{"formula": "α-cristobalite SiO2(101) with 4.9 single silanols per nm²", "case": "band of the O-H stretch of OH bonded to Hf and Si (one mode per cell) at the reacting site before the step Hf-O-H* + ZnEt2 → Hf-O-ZnEt* + C2H6 (earlier: HfCl4 binds at O-H and loses Cl as HCl, then H2O replaces the grafted group's Cl with OH, releasing HCl (three times)), 1.6 nm² cell", "xc": "r2SCAN+rVV10", "remark": "not checked against measurements", "IR intensity per cell with the field normal to the surface [km/mol]": 15}